Calculated properties

Compound  Space group  System  Functional  Volume [A^3/atom]
trigonal Ta3Ti2WN6  P3  -1.2% biaxial strain in the (0001) plane  PBE  10.9